GaNiTa4 (I422) was studied in r²SCAN, where its volume equals 16.1 Å³/atom.